DFT results

At the PBE+D2 level, ordered CdSe0.5Te0.5 in P3m1 (+3% biaxial strain in the (0001) plane) shows a calculated electronic band gap of 0.25 eV.
According to PBE, CrMnSe2 in P-3m1 (at 2.5 GPa) (remark: not the ground state) has a calculated electronic band gap of 0.00 eV.
According to GLLB-SC, N4PbSi2 in Pm (at 10 GPa) has a calculated electronic band gap of 1.66 eV.
According to PBE, AlIn2Sb3 in Imm2 (on the lattice of Ga2AlSb3) has a calculated electronic band gap of 0.95 eV.